Computed values

Formula & Space group & System & Method & Remark & Result \\
\hline
rhombohedral TaCoNiSi$_3$ & R3m & - & SevenNet-l3i5 (machine-learned potential) & doubtful: it relaxed to a cell whose proportions differ from the given one's by over 8% & isotropic shear modulus μ (Hill approximation) 41.25 GPa; VRH Young's modulus 114.5 GPa; C$_{11}$ 218.1 GPa; C$_{12}$ 147.4 GPa; C$_{13}$ 137.0 GPa; C$_{33}$ 252.3 GPa \\
monoclinic Cs$_2$CAs$_2$ & C2/m & - & r2SCAN & - & ΔE$_f$ -0.18 eV atom⁻¹ \\
rhombohedral CsSnI$_3$ & R3m & - & optB86b-vdW & doubtful: the k-mesh, or the interpolation on it, may be too coarse & m$_e$* 0.30 m_e \\
tetragonal ZrTiMn$_2$Co$_2$ & P$\bar{4}$m2 & 2 + 2 superlattice & PBEsol+SOC & - & total magnetic moment per atom 0.38 Bohr magnetons per atom \\